SnGe2SiSe7S (P1) by DFT-r2SCAN -> shear modulus (Hill average) 12.65 GPa, Young's modulus (Hill average) 31.19 GPa, energy of mixing from SnGe2SiSe8 and SnGe2SiS8 in the P2 structure -2.183 meV/atom, Poisson's ratio (Hill average) 0.233, longitudinal speed of sound in a polycrystal 2.917 km/s, transverse speed of sound in a polycrystal 1.720 km/s